BaCaAu (Pbca) | r²SCAN | density of states at the Fermi level: 0.80 per eV per atom